First-principles data

| compound | symmetry | case | theory | remark | result |
|---|---|---|---|---|---|
| yttrium–gadolinium co-doped tetragonal Hf0.5Zr0.5O2 (P42/nmc), on 6.25% and 6.25% of cation sites respectively, with 3.12% of O sites vacant as compensation | - | fully relaxed, single Hf14Zr14Y2Gd2O62 SQS | r2SCAN+rVV10 | this method missed its lab check; the tetragonal cell is distorted, and is tetragonal only on average; nearer to cubic than to tetragonal | mean static dielectric constant at fixed strain 29.3; lowest principal static dielectric constant at constant strain 25.4; intermediate principal value of the clamped static dielectric tensor 29.9; largest principal low-frequency dielectric constant, clamped (fixed strain) 32.7 |
| Ru(0001) (clean surface) | - | dichlorobis(cyclopentadienyl)hafnium adsorbed on a full inhibitor layer of acetylacetone (enol) (bound by Hacac → C5H7O2* + ½ H2; 2.5 per nm²), less one molecule per cell,, A = 1.57 nm² per cell | transition-state theory on rev-vdW-DF2//r2SCAN+rVV10 | not checked against measurements; with estimated vibrations | Arrhenius activation energy for molecular desorption (250 °C) 0.98 eV; log10 of the first-order rate constant for molecular desorption in s⁻¹ at 150 °C 6.9; log10 of the first-order rate constant for molecular desorption in s⁻¹ at 250 °C 9.1; log10 of the first-order rate constant for molecular desorption in s⁻¹ at 350 °C 10.6 |
| cobalt metal (Co) | P6_3/mmc, No. 194 | H atoms randomly occupying interstitial sites, concentration of 12.0 per 100 lattice sites, magnetic moments initialized parallel | LDA on PBEsol geometries | - | density of states at the Fermi level 0.77 states/(eV atom) |
| COOH adsorbate on the silicon-terminated (112) face of tetragonal-phase MoSi2 | - | - | rev-vdW-DF2 | - | closest O(ads)–Si(surf) contact 1.75 Å; closest C(ads)–Mo(surf) contact 2.23 Å; closest C(ads)–Si(surf) contact 2.29 Å; longest O-C bond length in the adsorbate 1.32 Å; d(O–H) in the adsorbate 1.00 Å |
| gaseous GeHI2 | - | name: diiodogermyl radical | ωB97X-D3(BJ) | - | Hirshfeld charge on Ge 0.20 e; Hirshfeld charge on H -0.04 e; q_Hirshfeld per I atom -0.08 e; net Hirshfeld spin population at the Ge site 0.60; net Hirshfeld spin population at the H site 0.08; spin population (Hirshfeld) of each iodine atom 0.16 |
| CH3CH(CH3)NCH2* → CH3CH(CH3)NCH* + H* on Ni(111) | - | - | harmonic transition-state theory on RPBE//rev-vdW-DF2 | - | log10 k_fwd (s⁻¹) at 200 °C 11.3; log10 k_fwd (s⁻¹) at 300 °C 11.6; log10 k_fwd (s⁻¹) at 400 °C 11.9; log10 of the site-normalized backward rate constant in s⁻¹ at unit coverages, 300 °C 7.0; log10 of the reaction probability per incident gas molecule at 300 °C -5.8 |
| gas-phase dissociative ionization e⁻ + ZnMe(iPr) → ZnMe⁺ + iPr + 2 e⁻ | - | - | PBE0-D3(BJ)//ωB97X-D3(BJ) | not checked against measurements | 0 K thermochemical threshold energy 9.80 eV |
| reaction Ir(acac)(CO)2(g) + N2H4(g) → Ir(s) + 1/2 C2H4(g) + 2 HCN(g) + 4 CO(g) + 7/2 H2(g) | - | acac: acetylacetonate | CCSD(T) with measured sublimation enthalpies | - | ΔHr at 298 K 4.37 eV |